At the HSE06+SOC level, mobile electrons in La4Te3S4 in C2/m shows a Seebeck coefficient S at T = 900 K and doping concentration 1e+18 cm⁻³ of -721 uV/K, a Seebeck coefficient S at T = 900 K and doping concentration 1e+19 cm⁻³ of -523 uV/K, a Seebeck coefficient S at T = 900 K and doping concentration 1e+20 cm⁻³ of -324 uV/K and a Seebeck coefficient S at T = 900 K and doping concentration 1e+21 cm⁻³ of -124 uV/K. At the HSE06+SOC level, p-type carriers in Y2P4O13 in C2221 shows a Seebeck coefficient S at T = 900 K and doping concentration 1e+18 cm⁻³ of 775 uV/K, a Seebeck coefficient S at T = 900 K and doping concentration 1e+19 cm⁻³ of 577 uV/K, a Seebeck coefficient S at T = 900 K and doping concentration 1e+20 cm⁻³ of 378 uV/K and a Seebeck coefficient S at T = 900 K and doping concentration 1e+21 cm⁻³ of 177 uV/K. At the r2SCAN+SOC level, p-type carriers in SrB2O4 (strontium metaborate) in P21/c (remark: The holes are so heavy that they may hop rather than move in bands, which the calculation assumes) shows a Seebeck coefficient S at T = 900 K and doping concentration 1e+18 cm⁻³ of 866 uV/K, a Seebeck coefficient S at T = 900 K and doping concentration 1e+19 cm⁻³ of 668 uV/K, a Seebeck coefficient S at T = 900 K and doping concentration 1e+20 cm⁻³ of 470 uV/K and a Seebeck coefficient S at T = 900 K and doping concentration 1e+21 cm⁻³ of 271 uV/K. According to HSE06+SOC, p-type carriers in NaLaMgTeO6 in P21/m has a Seebeck coefficient S at T = 900 K and doping concentration 1e+18 cm⁻³ of 842 uV/K, a Seebeck coefficient S at T = 900 K and doping concentration 1e+19 cm⁻³ of 644 uV/K, a Seebeck coefficient S at T = 900 K and doping concentration 1e+20 cm⁻³ of 445 uV/K and a Seebeck coefficient S at T = 900 K and doping concentration 1e+21 cm⁻³ of 249 uV/K. According to r2SCAN+SOC, holes in CaRh2B2 in Fddd (remark: The undoped crystal's own electrons and holes change the coefficient by 10 μV/K or more up to 10²¹ per cm³ at 300 K, up to 10²¹ at 600 K and up to 10²¹ at 900 K, and the second set's often at heavier doping and lower temperature too. Those values hang on the overlap, and on giving electrons and holes the same relaxation time. r2SCAN can close a real gap. HSE06 gives these bands no gap) has a Seebeck coefficient S at T = 900 K and doping concentration 1e+18 cm⁻³ of 16 uV/K, a Seebeck coefficient S at T = 900 K and doping concentration 1e+19 cm⁻³ of 16 uV/K, a Seebeck coefficient S at T = 900 K and doping concentration 1e+20 cm⁻³ of 18 uV/K and a Seebeck coefficient S at T = 900 K and doping concentration 1e+21 cm⁻³ of 30 uV/K. At the HSE06+SOC level, electrons in Na2CN2 in C2/m shows a Seebeck coefficient S at T = 900 K and doping concentration 1e+18 cm⁻³ of -591 uV/K, a Seebeck coefficient S at T = 900 K and doping concentration 1e+19 cm⁻³ of -394 uV/K, a Seebeck coefficient S at T = 900 K and doping concentration 1e+20 cm⁻³ of -204 uV/K and a Seebeck coefficient S at T = 900 K and doping concentration 1e+21 cm⁻³ of -64 uV/K. According to HSE06+SOC, mobile electrons in LiBeSb in P63mc has a Seebeck coefficient S at T = 900 K and doping concentration 1e+18 cm⁻³ of -691 uV/K, a Seebeck coefficient S at T = 900 K and doping concentration 1e+19 cm⁻³ of -502 uV/K, a Seebeck coefficient S at T = 900 K and doping concentration 1e+20 cm⁻³ of -308 uV/K and a Seebeck coefficient S at T = 900 K and doping concentration 1e+21 cm⁻³ of -148 uV/K. According to HSE06+SOC, electrons in TlH2PO4 in P21/c has a Seebeck coefficient S at T = 900 K and doping concentration 1e+18 cm⁻³ of -687 uV/K, a Seebeck coefficient S at T = 900 K and doping concentration 1e+19 cm⁻³ of -488 uV/K, a Seebeck coefficient S at T = 900 K and doping concentration 1e+20 cm⁻³ of -291 uV/K and a Seebeck coefficient S at T = 900 K and doping concentration 1e+21 cm⁻³ of -109 uV/K. According to HSE06+SOC, electrons in MgSnAsP in I212121 has a Seebeck coefficient S at T = 900 K and doping concentration 1e+18 cm⁻³ of -438 uV/K, a Seebeck coefficient S at T = 900 K and doping concentration 1e+19 cm⁻³ of -261 uV/K and a Seebeck coefficient S at T = 900 K and doping concentration 1e+20 cm⁻³ of -183 uV/K. According to HSE06+SOC, mobile electrons in Sr3Al2O6 (tristrontium aluminate) in I4/mmm has a Seebeck coefficient S at T = 900 K and doping concentration 1e+18 cm⁻³ of -624 uV/K, a Seebeck coefficient S at T = 900 K and doping concentration 1e+19 cm⁻³ of -428 uV/K, a Seebeck coefficient S at T = 900 K and doping concentration 1e+20 cm⁻³ of -243 uV/K and a Seebeck coefficient S at T = 900 K and doping concentration 1e+21 cm⁻³ of -98 uV/K. According to r2SCAN+SOC, p-type carriers in Mg3CdTe4 in P-43m has a Seebeck coefficient S at T = 900 K and doping concentration 1e+18 cm⁻³ of 691 uV/K, a Seebeck coefficient S at T = 900 K and doping concentration 1e+19 cm⁻³ of 493 uV/K, a Seebeck coefficient S at T = 900 K and doping concentration 1e+20 cm⁻³ of 298 uV/K and a Seebeck coefficient S at T = 900 K and doping concentration 1e+21 cm⁻³ of 129 uV/K. At the r2SCAN+SOC level, p-type carriers in FeSi-type osmium monosilicide in P213 (remark: The undoped crystal's own electrons and holes change the coefficient by 10 μV/K or more up to 10¹⁸ per cm³ at 300 K, up to 10²⁰ at 600 K and up to 10²⁰ at 900 K, and the second set's often at heavier doping and lower temperature too. Those values hang on the gap, and on giving electrons and holes the same relaxation time. HSE06 gives these bands a gap of 0.77 eV) shows a Seebeck coefficient S at T = 900 K and doping concentration 1e+18 cm⁻³ of 41 uV/K, a Seebeck coefficient S at T = 900 K and doping concentration 1e+19 cm⁻³ of 51 uV/K, a Seebeck coefficient S at T = 900 K and doping concentration 1e+20 cm⁻³ of 131 uV/K and a Seebeck coefficient S at T = 900 K and doping concentration 1e+21 cm⁻³ of 146 uV/K.